r2SCAN+D3(BJ) predicts that NbO$_{10}$V$_3$ (space group Pm, monoclinic) has an average nearest-neighbor distance for vanadium atoms of 1.579 Å and an average nearest-neighbor distance for niobium atoms of 1.776 Å.